Formula, Symmetry, Theory, Volume [Å³/atom]
La₂Rh₄Ge₃, Cmce, DFT (r2SCAN), 18.1
BaCdCl₄, P4/nbm, r2SCAN+rVV10, 29.0